Simulation summary

- monoclinic ThSb$_{3}$N in No. 11: r2SCAN+rVV10 elongation of the equilibrium crystal shape 1.04, particle flatness (Wulff model) 1.47, Wulff area fraction of the main facet family 33 %, mean surface energy of the equilibrium morphology 0.63 J/m², formation energy at a particle size of 5 nm -0.727 eV atom⁻¹, sphericity of the Wulff shape 0.87
- PbWTe3 in Pnma: r2SCAN+rVV10 elongation of the equilibrium crystal shape 1.37, particle flatness (Wulff model) 1.28, Wulff area fraction of the main facet family 35 %, mean surface energy of the equilibrium morphology 0.38 J/m², formation energy at a particle size of 5 nm -0.037 eV atom⁻¹
- cubic TaTlF$_{6}$ in No. 206: r2SCAN meta-GGA elongation of the equilibrium crystal shape 1, particle flatness (Wulff model) 1, mean surface energy of the equilibrium morphology 0.10 J/m², formation energy at a particle size of 5 nm -3.186 eV atom⁻¹, sphericity of the Wulff shape 0.90
- rhombohedral TiZr$_{4}$C$_{5}$ in No. 166: r2SCAN meta-GGA elongation of the equilibrium crystal shape 1, particle flatness (Wulff model) 1, mean surface energy of the equilibrium morphology 1.63 J/m², formation energy at a particle size of 5 nm -0.769 eV atom⁻¹, sphericity of the Wulff shape 0.81